P63mc phase of AlN incorporating 3.0×10²¹ Te atoms per cm³ in place of 6.25% of its N atoms, non-SOC calculation, ordered array of neutral impurities, host at its undoped r2SCAN lattice constants
functional: TASK on r2SCAN geometries
remark: not checked against measurements; the structure may be peculiar to so small a cell
calculated lowest maj.-spin in-gap IB mean energy, E − E_VBM: 0.27 eV
calculated low-energy edge of the first majority-channel impurity band in the forbidden gap, referenced to the valence band edge: -0.11 eV
calculated lowest majority-spin in-gap IB top above the VBM: 1.38 eV
degree of filling of the lowest majority-spin impurity band in the forbidden gap: 100 %
share on Te of the lowest majority-spin impurity band in the gap: 43 %
localisation on the atoms neighbouring Te of the lowest majority-spin in-gap impurity band: 8 %

oxygen-doped BAs (F-43m) with a dopant concentration of 5.7×10²⁰ atoms/cm³ (1.56% of the arsenic replaced), periodic doping, neutral dopants in a C_2v configuration, cell held at the pristine r2SCAN size and shape, no spin-orbit interaction
functional: LAK on r2SCAN geometries
remark: not checked against measurements; another form is close in energy, and other methods may prefer it
calculated lowest maj.-spin in-gap IB mean energy, E − E_VBM: 0.23 eV
calculated low-energy edge of the first majority-channel impurity band in the forbidden gap, referenced to the valence band edge: 0.14 eV
calculated lowest majority-spin in-gap IB top above the VBM: 0.33 eV
degree of filling of the lowest majority-spin impurity band in the forbidden gap: 100 %
share on O of the lowest majority-spin impurity band in the gap: 6 %
localisation on the atoms neighbouring O of the lowest majority-spin in-gap impurity band: 45 %